With DFT-PBEsol, we obtain for the (100) surface of ZrO2 (space group P42/nmc) (5.4 Å film) a mean NN distance of 2.061 angstrom, a distance between the top and bottom atomic planes of the slab of 3.822 angstrom and a smallest interatomic separation of 2.038 angstrom. Calculations on rock-salt SSc(110) (9.1 Å slab) with r2SCAN+rVV10 (remark: doubtful: it includes the strain energy of another functional's geometry) yield a surface energy of 1.32 J/m2. With DFT (LDA), we obtain for a freestanding sheet of orthorhombic PdS2 (layer count 2) an ionization energy of 5.49 eV. Calculations on rhombohedral BGaSb2(11-20) (space group R3m) (4.0 Å slab) with WC (remark: doubtful: it includes the strain energy of another functional's geometry) yield a surface energy of 0.49 J/m2.